{"compound": "alpha-AlF3", "space_group": "R-3c", "system": "Ca on Al's site, in the growth that favours it most, with chemical potentials relative to the elements of -10.54 eV for Ca and -12.23 eV for Al", "method": "r²SCAN with HSE06 band edges", "remark": "not converged with the cell's size; not checked against measurements", "E_f(q = -1, E_F = E_VBM) [eV]": 5.56, "defect formation energy with E_F halfway between the VBM and CBM [eV]": 0.30}
{"compound": "antimonselite (Sb₂Se₃)", "system": "P in an interstitial position (Pᵢ), in the growth that favours it most, with chemical potentials relative to the elements of 0 eV for P", "method": "r²SCAN+rVV10 with HSE06 band edges", "remark": "a lower state may be missing; not checked against measurements", "E_f(q = +3, E_F = E_VBM) [eV]": -0.83, "E_f(q = +2, E_F = E_VBM) [eV]": 0.00, "E_f(q = +1, E_F = E_VBM) [eV]": 0.64, "E_f(q = 0, E_F = E_VBM) [eV]": 1.68, "E_f(q = -1, E_F = E_VBM) [eV]": 2.00, "defect formation energy with E_F halfway between the VBM and CBM [eV]": 1.28}
{"compound": "Ga₃AlP₄", "space_group": "P4̄3m, cubic", "system": "K substitutional on Ga (K_{Ga}), an ordered alloy, in the growth that favours it most, with chemical potentials relative to the elements of -0.84 eV for K and -0.66 eV for Ga", "method": "r²SCAN with HSE06 band edges", "remark": "not converged with the cell's size; not checked against measurements", "E_f(q = +2, E_F = E_VBM) [eV]": 4.48, "E_f(q = +1, E_F = E_VBM) [eV]": 4.13, "E_f(q = 0, E_F = E_VBM) [eV]": 4.46, "E_f(q = -1, E_F = E_VBM) [eV]": 5.32, "E_f(q = -2, E_F = E_VBM) [eV]": 6.61, "defect formation energy with E_F halfway between the VBM and CBM [eV]": 4.18}
{"compound": "GaAl₃P₄", "space_group": "P4̄3m, cubic", "system": "Cr substitutional on Al (Cr_{Al}), an ordered alloy, in the growth that favours it most, with chemical potentials relative to the elements of -1.01 eV for Cr and -1.35 eV for Al", "method": "r²SCAN with HSE06 band edges", "remark": "not checked against measurements", "E_f(q = +1, E_F = E_VBM) [eV]": 0.86, "E_f(q = 0, E_F = E_VBM) [eV]": 1.63, "E_f(q = -1, E_F = E_VBM) [eV]": 3.19, "E_f(q = -2, E_F = E_VBM) [eV]": 5.47, "defect formation energy with E_F halfway between the VBM and CBM [eV]": 1.63}
{"compound": "zinc-blende ZnS", "space_group": "F4̄3m, cubic", "system": "F in an interstitial position (Fᵢ), in the growth that favours it most, with chemical potentials relative to the elements of -2.92 eV for F", "method": "r²SCAN with HSE06 band edges", "remark": "a lower state may be missing; not checked against measurements", "E_f(q = +1, E_F = E_VBM) [eV]": 1.63, "E_f(q = -1, E_F = E_VBM) [eV]": 2.70, "defect formation energy with E_F halfway between the VBM and CBM [eV]": 1.01}
{"compound": "Si₂CN₄", "space_group": "Aea2, orthorhombic", "system": "W substitutional on C (W_{C}), with chemical potentials relative to the elements of -1.76 eV for W and 0 eV for C", "method": "r²SCAN with HSE06 band edges", "remark": "the host itself is unstable; the chemical potentials are unsure; not converged with the cell's size; an unsure finite-size correction; not checked against measurements", "E_f(q = -3, E_F = E_VBM) [eV]": 16.91, "E_f(q = -4, E_F = E_VBM) [eV]": 22.48}
{"compound": "zinc-blende CdS", "space_group": "F-43m", "system": "K on Cd's site, with chemical potentials relative to the elements of 0 eV for K and 0 eV for Cd", "method": "r²SCAN with HSE06 band edges + a polaron self-interaction correction", "remark": "not checked against measurements", "E_f(q = 0, E_F = E_VBM) [eV]": 1.22}
{"compound": "MgZn₇Se₈", "space_group": "F4̄3m, cubic", "system": "Na in an interstitial position (Naᵢ), an ordered alloy, in the growth that favours it most, with chemical potentials relative to the elements of -1.14 eV for Na", "method": "r²SCAN with HSE06 band edges", "remark": "a lower state may be missing; not checked against measurements", "E_f(q = +1, E_F = E_VBM) [eV]": -0.48, "defect formation energy with E_F halfway between the VBM and CBM [eV]": 0.77}
{"compound": "CaF₂", "space_group": "Fm3̄m, cubic", "system": "Rh substitutional on Ca (Rh_{Ca}), in the growth that favours it most, with chemical potentials relative to the elements of 0 eV for Rh and -7.88 eV for Ca", "method": "r²SCAN with HSE06 band edges", "remark": "an unsure finite-size correction; not checked against measurements", "E_f(q = +3, E_F = E_VBM) [eV]": -5.46, "E_f(q = -3, E_F = E_VBM) [eV]": 23.64, "E_f(q = -4, E_F = E_VBM) [eV]": 33.14, "E_f(q = -5, E_F = E_VBM) [eV]": 42.42}
{"compound": "MgZnO₂", "space_group": "Pmc2₁, orthorhombic", "system": "Ba substitutional on Zn (Ba_{Zn}), an ordered alloy, in the growth that favours it most, with chemical potentials relative to the elements of -4.66 eV for Ba and -2.18 eV for Zn", "method": "r²SCAN with HSE06 band edges + a polaron self-interaction correction", "remark": "the host itself is unstable; the chemical potentials are unsure; not converged with the cell's size; not checked against measurements", "E_f(q = +1, E_F = E_VBM) [eV]": 1.33}
{"compound": "tetragonal BaTiO₃", "system": "K substitutional on Ba (K_{Ba}), in the growth that favours it most, with chemical potentials relative to the elements of -2.27 eV for K and -5.61 eV for Ba", "method": "r²SCAN with HSE06 band edges", "remark": "the perfect host is probably unstable at 0 K; not checked against measurements", "E_f(q = +1, E_F = E_VBM) [eV]": 1.24}
{"compound": "MgZnSe₂", "space_group": "P4̄m2, tetragonal", "system": "Ta substitutional on Zn (Ta_{Zn}), an ordered alloy, in the growth that favours it most, with chemical potentials relative to the elements of -0.11 eV for Ta and -0.21 eV for Zn", "method": "r²SCAN+rVV10 with HSE06 band edges", "remark": "an unsure finite-size correction; not checked against measurements", "E_f(q = +3, E_F = E_VBM) [eV]": -1.13}
{"compound": "ZrSiO₄", "space_group": "I4₁/amd, tetragonal", "system": "Pb substitutional on Si (Pb_{Si}), in the growth that favours it most, with chemical potentials relative to the elements of -1.45 eV for Pb and -7.11 eV for Si", "method": "r²SCAN with HSE06 band edges", "remark": "not converged with the cell's size; an unsure finite-size correction; not checked against measurements", "E_f(q = +3, E_F = E_VBM) [eV]": 1.30}
{"compound": "InAl3As4", "space_group": "P-43m", "system": "Ru on Al's site, an ordered alloy, in the growth that favours it most, with chemical potentials relative to the elements of -0.6 eV for Ru and -0.88 eV for Al", "method": "r²SCAN with HSE06 band edges", "remark": "not checked against measurements", "E_f(q = +3, E_F = E_VBM) [eV]": 2.46, "E_f(q = +2, E_F = E_VBM) [eV]": 1.85, "E_f(q = +1, E_F = E_VBM) [eV]": 1.75, "E_f(q = 0, E_F = E_VBM) [eV]": 2.59, "E_f(q = -1, E_F = E_VBM) [eV]": 4.10, "E_f(q = -2, E_F = E_VBM) [eV]": 6.04}
{"compound": "Al₂SbAs", "space_group": "P4̄m2, tetragonal", "system": "N substitutional on As (N_{As}), an ordered alloy, in the growth that favours it most, with chemical potentials relative to the elements of -2.87 eV for N and -0.74 eV for As", "method": "r²SCAN+rVV10 with HSE06 band edges", "remark": "not checked against measurements", "E_f(q = 0, E_F = E_VBM) [eV]": 2.70, "defect formation energy with E_F halfway between the VBM and CBM [eV]": 2.70}
{"compound": "HfO₂", "space_group": "Pca2₁, orthorhombic", "system": "Fe substitutional on Hf (Fe_{Hf}), in the growth that favours it most, with chemical potentials relative to the elements of -2.59 eV for Fe and -9.15 eV for Hf", "method": "r²SCAN with HSE06 band edges", "remark": "a lower state may be missing; not checked against measurements", "E_f(q = +4, E_F = E_VBM) [eV]": 0.70}